Simulation summary

CoRhTi4 (#123), point defect Rh_Co^{0}, 24-atom supercell, referenced to the pure elements by r2SCAN (remark: doubtful) -> formation energy E_f -1.16 eV
Cd2GeAs4 (#62), point defect In_Ge, substituted fraction x = 1/4 by PET-MAD-S 1.6 (machine-learned potential) -> ΔE_sub -0.08 eV
Ga3Ba4Ge (#25), point defect V_Ga^{0} (site 1 of 3), 32-atom supercell, referenced to the pure elements by HSE06 (remark: doubtful: it includes the strain energy of another functional's geometry) -> formation energy E_f 1.13 eV
Ge2Si5C (#8), point defect B_Si (site 4 of 5), substituted fraction x = 1/30 by r2SCAN -> ΔE_sub 1.73 eV
fluorite-type UN2, (111)-oriented surface, 9.0 Å slab by HSE06 -> γ_surf 1.09 J m⁻²
NbVRu2 (P4/mmm), neutral Nb vacancy, 32-atom cell by r2SCAN -> average outward movement of the atoms coordinating the defect site -0.117 Å, largest displacement of a host atom 0.460 Å
PtSnTi2Se8 (#12), atomically thin sheet, number of layers: 1 by PBEsol+DMFT -> largest lasting magnetic moment of any d shell in the paramagnetic regime 0.061 Bohr magnetons, largest instantaneous d-shell magnetic moment 1.446 Bohr magnetons
BiIn (#187), (11-20)-oriented surface, 8.6 Å slab by AM05 (remark: doubtful: it includes the strain energy of another functional's geometry) -> γ_surf 0.39 J m⁻²
Y2MgS3 (#164), (11-20)-oriented surface, 7.6 Å slab by r2SCAN (remark: doubtful: it includes the strain energy of another functional's geometry) -> γ_surf 1.09 J m⁻²
WPt6In (P4/mmm), Sn substituting for In, 1 in 4 by OFR2 -> average DOS within approximately ±0.4 eV of the Fermi level 0.677 states/eV per atom
SnAuAs (#156), (11-20)-oriented surface, 9.8 Å slab by PBEsol -> E_vac − EF 4.64 eV
AlIn5Sb6 (#156), point defect V_Sb^{0} (site 2 of 6), 36-atom supercell, referenced to the pure elements by HSE06 (remark: doubtful: it includes the strain energy of another functional's geometry) -> formation energy E_f 3.06 eV